Calculated properties

We ran r2SCAN meta-GGA on Cs2ZrF6 (P-3m1) and found that its calculated gap's slope with the logarithm of the volume is -0.16 eV, its gap's slope with pressure is 6.7 meV per GPa and its calculated least direct gap's slope with the logarithm of the volume is -0.32 eV.
When K2Ba3Se3S3 (Pmm2) is calculated with r²SCAN+rVV10, the density is 3.81 g/cm³ and the cohesive energy is 4.06 eV/atom.
When La4O4Se3 (P-1) is calculated with r²SCAN+rVV10, the net magnetic moment is 0.00 μB per atom.
When CsAgF2 (P4/nmm) is calculated with HSE06 hybrid DFT, the calculated least direct gap is 3.95 eV.
When Hg2RhTaO6 (R32) is calculated with r2SCAN meta-GGA, the volume is 12.0 Å³ per atom.
We ran r²SCAN+rVV10 on TiOsSb (P4/nmm) and found that its formation energy is -0.32 eV per atom.
When MnBr2 (I-42d) is calculated with r²SCAN+rVV10, the net magnetic moment is 0.00 μB per atom.
When KPt4As (Cmcm) is calculated with r2SCAN meta-GGA, the density is 12.35 g/cm³, the cohesive energy is 4.65 eV/atom and the states at Fermi level is 0.64 per eV per atom.